[r2SCAN+rVV10//rev-vdW-DF2] the reaction Mo(CO)2* → Mo(CO)* + CO* on Mo(110) precovered with 10.7 N per nm², 1.12 nm² cell (remark: the same calculation in rev-vdW-DF2 missed its lab check on clean surfaces' barriers; the surface itself rearranges; the layer has a lower arrangement that the search missed; the barrier may be too high, as the path starts above the reactants' lowest state; the layer rearranges into a higher form than its reference, and a lower one may exist): reaction barrier measured from the adsorbed reactant = 1.85 eV, reverse Ea relative to isolated adsorbed products = 2.15 eV
[r2SCAN+rVV10//rev-vdW-DF2] the reaction RuCp2* → Ru(Cp)* + (Cp)* on Ru(10-11) (remark: the same calculation in rev-vdW-DF2 missed its lab check; the saddle is mainly another motion than the bond's breaking): reaction barrier measured from the adsorbed reactant = 1.27 eV, transition-state energy relative to the gas-phase reactant = -0.39 eV
[optB88-vdW//rev-vdW-DF2] bond scission of adsorbed RhHCl2 that gives RhCl2* and H* on rhodium (111) (remark: the same calculation in rev-vdW-DF2 missed its lab check): reaction barrier measured from the adsorbed reactant = 0.01 eV